[DFT (r2SCAN)] indium zinc oxide (amorphous, 2 In per 1 Zn), In atom (bonded to 6 O; 3.47 Å from the defect) at an O vacancy holding one H (charge +1; as H on metal; the missing O was bonded to 3 In and 1 Zn; nearest metals In at 2.3 Å, In at 2.4 Å, In at 2.4 Å, Zn at 2.7 Å and In at 2.9 Å) (remark: not checked against measurements; a learned potential made the glass; the structure isn't a minimum in HSE06; includes a lasting rearrangement of the glass; without the cell's charged background, about 0.2 eV higher per unit of positive charge; with the core hole its sign may differ): ΔE_B(In 1s, initial state) with respect to the pristine-film In average = -0.07 eV, ΔE_B(In 1s, initial state) with respect to the same site in the defect-free cell = -0.06 eV
[DFT (r2SCAN)] amorphous In-Ga oxide (In:Ga = 3:1), In atom (bonded to 6 O; 3.96 Å from the defect) at interstitial H (charge +1; as a hydroxyl; nearest metals In at 2.5 Å, In at 2.7 Å, In at 2.9 Å, In at 3.0 Å and In at 3.1 Å) (remark: not checked against measurements; a learned potential made the glass; without the cell's charged background, about 0.2 eV higher per unit of positive charge; with the core hole its sign may differ): ΔE_B(In 1s, initial state) with respect to the pristine-film In average = 0.36 eV, ΔE_B(In 1s, initial state) with respect to the same site in the defect-free cell = 0.08 eV
[DFT (r2SCAN)] indium gallium oxide (amorphous, 1 In per 2 Ga), In atom (bonded to 5 O and 1 H; to 5 O without the defect; 2.10 Å from the defect) at interstitial H (charge -1; as H on metal; nearest metals Ga at 1.8 Å, In at 2.0 Å, In at 2.1 Å, Ga at 3.0 Å and Ga at 3.6 Å) (remark: not checked against measurements; a learned potential made the glass; usually not the lowest form at this charge; without the cell's charged background, about 0.2 eV higher per unit of positive charge; with the core hole its sign may differ): ΔE_B(In 1s, initial state) with respect to the pristine-film In average = 0.35 eV, ΔE_B(In 1s, initial state) with respect to the same site in the defect-free cell = 0.36 eV
[DFT (r2SCAN)] indium zinc oxide (amorphous, 5 In per 1 Zn), In atom (bonded to 5 O; to 6 O without the defect; 2.36 Å from the defect) at an O vacancy holding two H (charge 0; as two H on metals; the missing O was bonded to 3 In; nearest metals In at 1.8 Å, In at 2.3 Å, In at 2.4 Å, In at 3.1 Å and In at 3.3 Å) (remark: not checked against measurements; a learned potential made the glass; with the core hole its sign may differ): ΔE_B(In 1s, initial state) with respect to the pristine-film In average = 0.56 eV, ΔE_B(In 1s, initial state) with respect to the same site in the defect-free cell = 0.12 eV
[DFT (r2SCAN)] amorphous In-Ga oxide (In:Ga = 2:1), In atom (with a share of the trapped electrons; neighbours O at 2.09, 2.15, 2.21 and 2.22 Å; nearest metal Ga at 2.62 Å; 3.38 Å from the defect) at an O vacancy holding one H (charge -1; as H on metal; the missing O was bonded to 2 In and 1 Ga; nearest metals In at 1.9 Å, In at 2.0 Å, Ga at 2.8 Å, In at 3.4 Å and In at 3.4 Å) (remark: not checked against measurements; a learned potential made the glass; it may ionize in a larger cell; metals trap two of the electrons, and in HSE06 such forms are almost never as stable as charge +1; includes a lasting rearrangement of the glass; without the cell's charged background, about 0.2 eV higher per unit of positive charge; with the core hole its sign may differ): ΔE_B(In 1s, initial state) with respect to the pristine-film In average = -0.28 eV, ΔE_B(In 1s, initial state) with respect to the same site in the defect-free cell = -0.29 eV
[DFT (r2SCAN)] amorphous In2O3, In atom (bonded to 6 O; 2.50 Å from the defect) at interstitial H (charge +1; as a hydroxyl; nearest metals In at 2.4 Å, In at 2.4 Å, In at 2.5 Å, In at 2.7 Å and In at 3.5 Å) (remark: not checked against measurements; a learned potential made the glass; the structure isn't a minimum in HSE06; without the cell's charged background, about 0.2 eV higher per unit of positive charge; with the core hole its sign may differ): ΔE_B(In 1s, initial state) with respect to the pristine-film In average = -0.36 eV, ΔE_B(In 1s, initial state) with respect to the same site in the defect-free cell = 0.03 eV
[DFT (r2SCAN)] amorphous In-Ga-Zn-O (In:Ga:Zn = 3:1:1), In atom (bonded to 4 O; 3.36 Å from the defect) at an O vacancy holding one H (charge +1; as H on metal; the missing O was bonded to 2 In and 2 Zn; nearest metals Zn at 1.7 Å, Zn at 1.8 Å, In at 2.5 Å, In at 2.7 Å and Zn at 3.6 Å) (remark: not checked against measurements; a learned potential made the glass; without the cell's charged background, about 0.2 eV higher per unit of positive charge; with the core hole its sign may differ): ΔE_B(In 1s, initial state) with respect to the pristine-film In average = 0.05 eV, ΔE_B(In 1s, initial state) with respect to the same site in the defect-free cell = 0.01 eV
[DFT (r2SCAN)] amorphous In-Ga-Zn-O (In:Ga:Zn = 2:3:1), In atom (bonded to 6 O; 3.84 Å from the defect) at an O vacancy with one H 2.9 Å away (charge -1; as H on metal; the missing O was bonded to 2 In and 2 Ga; the metals nearest to the vacant site are Zn at 0.9 Å, In at 2.2 Å, In at 2.4 Å, Ga at 2.6 Å and Zn at 3.4 Å) (remark: not checked against measurements; a learned potential made the glass; metals trap two of the electrons, and in HSE06 such forms are almost never as stable as charge +1; without the cell's charged background, about 0.2 eV higher per unit of positive charge; with the core hole its sign may differ): ΔE_B(In 1s, initial state) with respect to the pristine-film In average = -0.14 eV, ΔE_B(In 1s, initial state) with respect to the same site in the defect-free cell = 0.04 eV